tetragonal ordered ZnSe0.5S0.5 in No. 115
functional: SevenNet-l3i5 (machine-learned potential)
volume: 21.9 Å³/atom

orthorhombic VCoCu(010) surface in No. 44, slab thickness = 7.0 Å
functional: r²SCAN+rVV10
workfunction: 4.59 eV

CuPt-ordered GaP0.5As0.5, neutral As-site vacancy (VAs), 28-atom cell, chemical potentials of the pure elements
functional: WC
remark: doubtful: it includes the strain energy of another functional's geometry
formation enthalpy: 2.33 eV

pyrite copper disulfide(001) surface, slab thickness = 5.7 Å
functional: DFT-PBEsol
average distance from each atom to its closest neighbor: 2.157 Å
film thickness t from the outermost nuclear positions: 4.092 Å
shortest interatomic distance: 2.062 Å

Si7Ge in Cm, neutral Si-on-Ge antisite, 32-atom cell
functional: MS2
theoretical largest energy gap near the Fermi level: 0.829 eV
theoretical E_LUMO − E_HOMO: 0.829 eV

trigonal TiSSe in No. 156, free-standing 2D crystal, 4-layer
functional: PBE+D3(BJ)
electronic DOS in a window of about ±0.2 eV centered on the Fermi energy: 0.244 states/eV per atom

LaYO2I2 in Imma, sheet, 1 layer
functional: SevenNet-0+D3(BJ) (machine-learned potential)
cleavage energy E_cl: 0.36 J/m2

A-type yttrium oxide(0001) surface, slab thickness = 11.6 Å
functional: CHGNet 0.3.0 (machine-learned potential)
surface energy σ: 0.64 J/m2
expt.: Y2O3 (cubic, Ia-3): mean surface energy 1.66 J/m² (surface enthalpy)

orthorhombic ordered Ge0.375Si0.625 in No. 25, Sb-for-Ge substitution (SbGe) (site 1 of 3), 1-in-12 replacement
functional: DFT-r2SCAN
remark: doubtful: it includes the strain energy of another functional's geometry
substitution energy E_sub: 1.06 eV

rocksalt sodium chloride(110) surface in No. 225, slab thickness = 18.1 Å
functional: DFT-r2SCAN
theoretical band gap: 5.14 eV
expt.: bulk NaCl (Fm-3m): band gap 8.97 eV

orthorhombic CuSn4(110) surface in No. 68, slab thickness = 8.3 Å
functional: MS2
remark: doubtful: it includes the strain energy of another functional's geometry
surface energy σ: 0.57 J/m2

tetragonal WMo2 in No. 139
functional: DFT-PBEsol
lattice parameter along the a axis: 3.134 Å
lattice parameter c: 9.412 Å